Simulation summary

Calculations on lithium manganese tin selenide (Li4MnSn2Se7) in #9 with HSE06 yield a calculated min. direct gap of 2.49 eV and a calculated band gap including spin-orbit coupling of 2.42 eV. Calculations on Tl2InI5 in Cm with r²SCAN+rVV10 yield a calculated min. direct gap of 1.97 eV and a calculated band gap including spin-orbit coupling of 1.78 eV. With HSE06, we obtain for zinc indium vanadium oxide (ZnIn2VO6) in #1 a calculated min. direct gap of 2.92 eV. With HSE06, we obtain for Tb2Te4O11 in #15 (remark: 4f levels left out) a calculated min. direct gap of 4.75 eV, a calculated band gap including spin-orbit coupling of 4.60 eV and a calculated smallest direct gap including spin–orbit coupling (SOC) of 4.72 eV. With HSE06, we obtain for CaBiO2Br in #11 a calculated min. direct gap of 4.87 eV, a calculated band gap including spin-orbit coupling of 4.19 eV and a calculated smallest direct gap including spin–orbit coupling (SOC) of 4.53 eV. With r2SCAN, we obtain for Gd3IO8 in #63 a calculated min. direct gap of 3.01 eV and a calculated band gap including spin-orbit coupling of 3.01 eV. Calculations on rubidium zinc arsenide (Rb2Zn5As4) in #63 with HSE06 yield a calculated min. direct gap of 1.34 eV and a calculated band gap including spin-orbit coupling of 0.93 eV. Calculations on platinum iridium oxide (Pt2IrO6) in #12 with HSE06 yield a calculated min. direct gap of 1.77 eV. Calculations on C10H14B2Cl4N2O4Pd in #2 with HSE06 yield a calculated min. direct gap of 3.45 eV and a calculated band gap including spin-orbit coupling of 3.26 eV. Calculations on thallium lead tin fluoride (Tl2PbSnF6) in #1 with HSE06 yield a calculated min. direct gap of 4.21 eV, a calculated band gap including spin-orbit coupling of 3.65 eV and a calculated smallest direct gap including spin–orbit coupling (SOC) of 4.06 eV. With HSE06, we obtain for cesium lanthanum yttrium selenide (Cs3La2YSe6) in #12 a calculated min. direct gap of 3.08 eV, a calculated band gap including spin-orbit coupling of 2.67 eV and a calculated smallest direct gap including spin–orbit coupling (SOC) of 3.04 eV. Calculations on lanthanum manganese bromide (La6MnBr10) in #2 with r²SCAN+rVV10 yield a calculated min. direct gap of 0.57 eV. With r²SCAN+rVV10, we obtain for Ag3BrCl2 in Cc a calculated min. direct gap of 1.47 eV. Calculations on BaBi2F12 in P-1 with HSE06 yield a calculated min. direct gap of 4.84 eV, a calculated band gap including spin-orbit coupling of 4.88 eV and a calculated smallest direct gap including spin–orbit coupling (SOC) of 4.88 eV. With HSE06, we obtain for Ag6Se2S in #136 a calculated min. direct gap of 1.31 eV and a calculated band gap including spin-orbit coupling of 0.90 eV. Calculations on InAs3O9 in Cc with r2SCAN yield a calculated min. direct gap of 3.35 eV. Calculations on Sr2YFe2AlO7 in #46 with HSE06 yield a calculated min. direct gap of 2.47 eV. Calculations on barium strontium magnesium chloride (BaSrMgCl6) in #163 with HSE06 yield a calculated min. direct gap of 6.72 eV and a calculated band gap including spin-orbit coupling of 6.71 eV. Calculations on HgGa2O4 in Fd-3m with HSE06 yield a calculated min. direct gap of 2.20 eV, a calculated band gap including spin-orbit coupling of 2.12 eV and a calculated smallest direct gap including spin–orbit coupling (SOC) of 2.12 eV. Calculations on Cd2Sn2Sb3P in #5 with GW (G₀W₀@HSE06) yield a calculated min. direct gap of 0.36 eV, a QP weight at the VBM of 0.74 and a quasiparticle renormalization factor Z at the CBM of 0.76. With r²SCAN+rVV10, we obtain for rubidium yttrium scandium bromide (RbYScBr6) in #163 a calculated min. direct gap of 0.50 eV. With HSE06, we obtain for Ag3In(IO3)6 in #2 a calculated min. direct gap of 3.70 eV, a calculated band gap including spin-orbit coupling of 3.60 eV and a calculated smallest direct gap including spin–orbit coupling (SOC) of 3.60 eV. With HSE06, we obtain for titanium pyroarsenate in #15 a calculated min. direct gap of 4.81 eV and a calculated band gap including spin-orbit coupling of 4.58 eV. With HSE06, we obtain for NaNbS2 in P63/mmc a calculated min. direct gap of 1.77 eV and a calculated band gap including spin-orbit coupling of 1.12 eV. With HSE06, we obtain for chromium vanadium molybdenum oxide (CrVMoO7) in #2 a calculated min. direct gap of 3.80 eV. With HSE06, we obtain for vanadium oxide (V6O11) in #63 a calculated min. direct gap of 0.86 eV. With r2SCAN, we obtain for potassium magnesium iridium hydride (KMgIrH6) in #149 a calculated min. direct gap of 3.71 eV and a calculated band gap including spin-orbit coupling of 3.31 eV. Calculations on francium niobium sulfide (FrNbS4) in #15 with HSE06 yield a calculated min. direct gap of 1.69 eV, a calculated band gap including spin-orbit coupling of 1.69 eV and a calculated smallest direct gap including spin–orbit coupling (SOC) of 1.69 eV. With HSE06, we obtain for Pb2TcF8 in C2/m a calculated min. direct gap of 4.28 eV. Calculations on Ca2YSbO6 in #7 with r2SCAN yield a calculated min. direct gap of 4.96 eV and a calculated band gap including spin-orbit coupling of 4.73 eV. With HSE06, we obtain for lanthanum niobium oxide (La3NbO7) in #62 a calculated min. direct gap of 4.48 eV and a calculated band gap including spin-orbit coupling of 4.47 eV. In experiments on La3NbO7 (phase not stated), the band gap is 3.9 eV (powder). Calculations on RbK(OH)2 in #87 with HSE06 yield a calculated min. direct gap of 5.77 eV and a calculated band gap including spin-orbit coupling of 5.76 eV.